Fm-3m SrO(100) on P63mc GaN(10-10) was studied in r2SCAN+rVV10 with HSE06 band edges, where its valence band offset ΔE_v (positive if lower in the substrate) equals -1.24 eV and its conduction band offset ΔE_c (positive if lower in the substrate) equals 0.339 eV.
Within r2SCAN+rVV10, monolayer GaSe on Ti2CCl2 is found to have a W_ad (unrelaxed) of 0.223 J m⁻², an interlayer distance of 3.49 Å, a contact work function of 4.63 eV and a sheet-induced vacuum level shift of 0.0470 eV.
Within r2SCAN+rVV10, the rhombohedral KPrS₂(0001)/zircon-type ThSiO₄(100) interface is found to have a separation work of 0.256 J m⁻², a shortest interfacial contact distance of 2.69 Å and an interfacial dipole of -0.738 eV.
Within r2SCAN+rVV10 with HSE06 band edges, cation-ordered rock-salt Li₃NbO₄(100) with a tetragonal TiAlN₂(001) [rock salt (100)] overlayer (remark: this method failed a lab check: a barrier's change between two metals on one substrate) is found to have an electron injection barrier of 0.561 eV and a hole injection barrier of 4.92 eV.